Simulation summary

Q: What does PBEsol on HSE06 geometries give for F on O's site next to Y on Hf's site in HfSiO4 in I41/amd (charge -1, spin 1/2, about Cs symmetry, nucleus: Hf with 7 O at 2.10 to 2.23 Å and 1 F at 2.34 Å, 3.3 Å from the atom with the most spin) (remark: this charge is never the stable one; the isotropic part lacks core polarization)?
A: The isotropic hyperfine coupling constant of ¹⁷⁷Hf is 14.2 MHz and the dipolar ¹⁷⁷Hf hyperfine coupling constant T (A∥ = a_iso + 2T) is 1.35 MHz.

Task: estimate the DD-PBE0 on HSE06 geometries result for La on Hf's site next to Ta on Hf's site in monoclinic HfO2 in P21/c (charge -1, spin 1/2, about C1 symmetry, nucleus: Hf with 7 O at 2.06 to 2.26 Å, 3.41 Å from the atom with the most spin) (remark: hardly checked against measurements for such a metal; the isotropic part lacks core polarization).
Answer: isotropic hyperfine coupling constant of ¹⁷⁷Hf 8.33 MHz and dipolar ¹⁷⁷Hf hyperfine coupling constant T (A∥ = a_iso + 2T) 0.30 MHz

Q: What does r2SCAN on HSE06 geometries give for Hf on Al's site next to a vacancy of Al in theta-Al2O3 in C2/m (charge +1, spin 3/2, on the Al site with 4 O at a mean 1.77 Å and the Al site with 4 O at a mean 1.77 Å, about Cs symmetry, nucleus: Hf with 6 O at 1.98 to 2.16 Å, part of the defect, 3.41 Å from the atom with the most spin) (remark: the ground state is unsure; the isotropic part lacks core polarization)?
A: The isotropic hyperfine coupling constant of ¹⁷⁷Hf is -5.91 MHz and the dipolar ¹⁷⁷Hf hyperfine coupling constant T (A∥ = a_iso + 2T) is 0.59 MHz.

Task: estimate the r2SCAN on HSE06 geometries result for Hf on Si's site next to Hf on Si's site in α-quartz SiO2 in P3221 (charge -1, spin 1/2, about C1 symmetry, nucleus: Hf with 4 O at 1.95 to 1.98 Å, part of the defect and with the most spin) (remark: hardly checked against measurements for such a metal; the orbital term is left out, and may be large; the isotropic part lacks core polarization).
Answer: isotropic hyperfine coupling constant of ¹⁷⁷Hf 370 MHz and dipolar ¹⁷⁷Hf hyperfine coupling constant T (A∥ = a_iso + 2T) 10.3 MHz